Computed values

rev-vdW-DF2 run on Mo2S3Se [P3m1], +3% uniaxial strain along [1-100], other dimensions held finished: strain energy = 10.23 meV atom⁻¹, uniaxial stress σ (positive in tension) = 5.663 GPa
LDA run on ordered Hf₀.₅Zr₀.₅S₂, freestanding sheet, under an in-plane biaxial strain of +2% finished: strain energy = 8.446 meV atom⁻¹, average in-plane stress (tensile positive) = 1.821 N/m
PET-MAD-S 1.6 (machine-learned potential) run on NbTaO₅ [Pmn2₁], ε_[001] = +3%, uniaxial finished: strain energy = 8.030 meV atom⁻¹, uniaxial stress σ (positive in tension) = 6.075 GPa
PET-OMAD-S (machine-learned potential) run on ordered Sn₀.₂₅Ge₀.₇₅O₂ [Immm], ε_[010] = +2.4%, uniaxial finished: strain energy = 6.115 meV atom⁻¹, uniaxial stress σ (positive in tension) = 7.915 GPa
WC run on Ga₆P₅As [P3m1], applied [0001]–[1-100] shear of +6.75% finished: strain energy = 11.55 meV atom⁻¹, shearing stress = 2.600 GPa
GFN1-xTB (tight binding) run on Co3NiSi8 [I4/mmm], -0.75% uniaxial strain along [110] finished: strain energy = 0.235 meV atom⁻¹, uniaxial stress σ (positive in tension) = -0.684 GPa
PBEsol run on Au₂RbKO₄ [Amm2], biaxially strained by -3% in the (001) plane finished: strain energy = 11.14 meV atom⁻¹, mean in-plane stress σ∥ (positive = tensile) = -2.727 GPa
CHGNet 0.3.0 (machine-learned potential) run on calcite LuBO₃, biaxially strained by +1% in the (0001) plane finished: strain energy = 1.688 meV atom⁻¹, mean in-plane stress σ∥ (positive = tensile) = 2.421 GPa